DFT results

GLLB-SC run on SiH3I [Pmn21], at 1.5 GPa finished: calculated smallest direct gap = 5.193 eV